Simulation summary

La2FeTiO6 (P4/mmm) (cell parameters taken from La2FeAlO6) was studied in PBE (remark: doubtful), where its net spin moment equals 0.22 μ_B/atom.
Within r²SCAN, HfZrV2Si4 (Pmm2) (at 10 GPa) is found to have a volume of 14.7 Å³ per atom.